Crystal, Symmetry, Functional, Result
CoV₂O₅, C2/c, r2SCAN+U, shear modulus of elasticity 61 GPa; Young's modulus 160 GPa
NbNiSi, P6̄2m, r2SCAN meta-GGA, crystal density 7.39 g cm⁻³; energy relative to competing phases 91 meV atom⁻¹; E_coh 5.92 eV per atom; Fermi-level density of states 0.80 per eV per atom